Simulation summary

Sn on a lattice site neighboring Sn on a lattice site (SnC–SnC) in diamond (carbon) was studied in r2SCAN meta-GGA (remark: Sn_C–Sn_C(+1) may not be converged; Sn_C–Sn_C(0) may not be converged), where its (+1/0) donor level above the valence band equals 1.69 eV.

Within r2SCAN meta-GGA, a neutral La vacancy (VLa) in lanthanum silver oxide (La<sub>2</sub>Ag<sub>2</sub>O<sub>5</sub>) (C2/m) (La-rich) is found to have a formation energy E<sub>f</sub> of 10.7 eV.

A random alloy of Mo0.5Sn0.5O2 (P42/mnm) was studied in r²SCAN+U, where its mean Mo–O NN distance equals 2.04 Å and its mean Sn–O NN distance equals 2.06 Å.

Within r2SCAN meta-GGA, the β-niobium monohydride (110) surface (outermost layer half a plane of Nb, subsurface NbH<sub>2</sub>) is found to have a vacuum work function of 4.1 eV.